{"formula": "Ga2BiP", "sg": "I-42d", "xc": "r2SCAN+rVV10", "largest eigenvalue of κ_lat (r2SCAN, phonon BTE, T = 300 K) [W/m-K]": 13.12}
{"formula": "NaP₄N₇", "sg": "C2/c", "xc": "r2SCAN", "largest eigenvalue of κ_lat (r2SCAN, phonon BTE, T = 300 K) [W/m-K]": 29.04}
{"formula": "Ba₃TaAs₃O", "sg": "Pnma", "xc": "r2SCAN+rVV10", "largest eigenvalue of κ_lat (r2SCAN, phonon BTE, T = 300 K) [W/m-K]": 2.63}
{"formula": "AgZnGaS3", "sg": "Cm", "xc": "r2SCAN+rVV10", "largest eigenvalue of κ_lat (r2SCAN, phonon BTE, T = 300 K) [W/m-K]": 3.61}
{"formula": "ordered Mg₀.₂₅Cd₀.₇₅Se", "sg": "P-43m", "case": "temperature: 300", "xc": "r2SCAN+rVV10", "largest eigenvalue of κ_lat (r2SCAN, phonon BTE, T = 300 K) [W/m-K]": 4.76, "Tr(κ_L)/3 of the isotopically pure material at room temperature (BTE, r2SCAN functional) [W/m-K]": 4.82, "four-phonon (4ph) share of scattering among the phonons responsible for heat transport at room temperature from the Peierls–Boltzmann equation in r2SCAN [%]": 25.0, "phonon MFP at 50% of cumulative κ_L at room temperature from the Boltzmann transport equation with r2SCAN [nm]": 105.9, "r2SCAN phonon thermal conductivity in the a direction at room temperature from Boltzmann transport theory [W/m-K]": 4.76, "lattice thermal conductivity along the b axis at room temperature (BTE, r2SCAN) [W/m-K]": 4.76}
{"formula": "chalcopyrite CuAlS₂", "sg": "I-42d", "xc": "r2SCAN+rVV10", "largest eigenvalue of κ_lat (r2SCAN, phonon BTE, T = 300 K) [W/m-K]": 7.72}
{"formula": "NdBiO₃", "sg": "R3c", "xc": "r2SCAN", "largest eigenvalue of κ_lat (r2SCAN, phonon BTE, T = 300 K) [W/m-K]": 3.32}
{"formula": "InSbSe", "sg": "Pnma", "case": "temperature: 300", "xc": "r2SCAN+rVV10", "largest eigenvalue of κ_lat (r2SCAN, phonon BTE, T = 300 K) [W/m-K]": 5.97, "Tr(κ_L)/3 of the isotopically pure material at room temperature (BTE, r2SCAN functional) [W/m-K]": 3.26, "four-phonon (4ph) share of scattering among the phonons responsible for heat transport at room temperature from the Peierls–Boltzmann equation in r2SCAN [%]": 13.3, "phonon MFP at 50% of cumulative κ_L at room temperature from the Boltzmann transport equation with r2SCAN [nm]": 38.8, "r2SCAN phonon thermal conductivity in the a direction at room temperature from Boltzmann transport theory [W/m-K]": 2.34, "lattice thermal conductivity along the b axis at room temperature (BTE, r2SCAN) [W/m-K]": 5.97}
{"formula": "changchengite (BiIrS)", "xc": "r2SCAN+rVV10", "largest eigenvalue of κ_lat (r2SCAN, phonon BTE, T = 300 K) [W/m-K]": 18.72}
{"formula": "OsAl₂", "sg": "I4/mmm", "xc": "r2SCAN", "largest eigenvalue of κ_lat (r2SCAN, phonon BTE, T = 300 K) [W/m-K]": 23.37}
{"formula": "ordered Mg₀.₂₅Zn₀.₇₅Se", "sg": "P-43m", "xc": "r2SCAN", "largest eigenvalue of κ_lat (r2SCAN, phonon BTE, T = 300 K) [W/m-K]": 13.22, "lattice thermal conductivity enhancement on isotopic purification at room temperature (r2SCAN) [%]": 5.4}
{"formula": "AgInSnS₄", "sg": "Imma", "xc": "r2SCAN", "largest eigenvalue of κ_lat (r2SCAN, phonon BTE, T = 300 K) [W/m-K]": 2.47}